DFT results

Calculations on Ni₅Sn in Cmmm ((001)-plane biaxial strain: +1%) with PBEsol yield a N(E) within ~0.2 eV of EF of 1.441 states/eV per atom, an elastic strain energy of 1.514 meV/atom and an average in-plane normal stress (+ tensile, − compressive) of 1.880 GPa. With HSE06, we obtain for CsK₂Au₃Sb₂ in R3̄m a unit cell dimension a of 6.467 Å, a lattice constant c of 21.96 Å, a crystal density of 6.547 g cm⁻³ and an average nearest-neighbor distance of 3.077 Å. Calculations on Li₂MgSiS₄ in I4̄ with HSE06 yield a unit cell dimension a of 5.585 Å, a lattice constant c of 10.37 Å, a crystal density of 1.998 g cm⁻³, an average nearest-neighbor distance of 2.249 Å, a smallest first-neighbour distance of silicon of 2.128 Å and a d_max from Si to its first coordination shell of 2.128 Å. With rVV10, we obtain for C2H7N3O2 in P-1 (at 3 GPa) a me* of 2.97 m₀. With rVV10, we obtain for C6H18Cr2N12 in R-3 (+0.8% uniaxial strain along [1-100]) (remark: doubtful) a me* of 4.91 m₀. With PBEsol, we obtain for TaMnGa in I4mm (remark: without LO-TO splitting) a top zone-centre optical mode of 244 cm⁻¹. Calculations on LiNbIrAl in F4̄3m with optB86b-vdW yield a longitudinal sound speed in the polycrystalline material of 5.745 km s⁻¹, a transverse sound velocity vt of the polycrystalline aggregate of 3.211 km s⁻¹ and an elastic-constant Debye temperature TD of 435.8 K. Calculations on SnZnSe2 in I-42d with LDA yield a calculated Eg of 0.54 eV. With r2SCAN+rVV10, we obtain for V₄Cu₅O₁₂ in C2/c a volume per atom of 10.3 A^3/atom. Calculations on LuCl₃ in P6₃/m (in the unit cell of LuBr₃) with HSE06+D3 yield a calculated minimum direct band gap of 5.637 eV. With PET-OMat-S (machine-learned potential), we obtain for BaSr₄Ca in Amm2 a heat of formation of 0.02 eV atom⁻¹. With PET-OMat-S (machine-learned potential), we obtain for NaLaTl₂I₆ in R3 a Hill-averaged shear modulus GH of 4.05 GPa, an aggregate Young's modulus Y (VRH) of 10.86 GPa, a C11 of 17.54 GPa, a C12 of 9.89 GPa, a C13 of 8.65 GPa and a C33 of 13.40 GPa. Calculations on Li₂ScRuO₆ in Fm3̄m with PBEsol+DMFT yield a maximum dynamically screened moment of a d shell in the paramagnetic state of 0.286 μB, a largest instantaneous d-shell magnetic moment of 1.721 μB and a m*/m_band of 1.168. Calculations on BeAg₂GeTe₃S in P1 with LDA yield a me* of 0.25 m₀. Calculations on Ti₂ZrMoS₈ in P2/m with r2SCAN+rVV10 (remark: doubtful) yield a heat of formation of -1.41 eV atom⁻¹. With r²SCAN, we obtain for NbAs₂ in C2/m (initial structure: C2/m) a bulk modulus B of 135 GPa.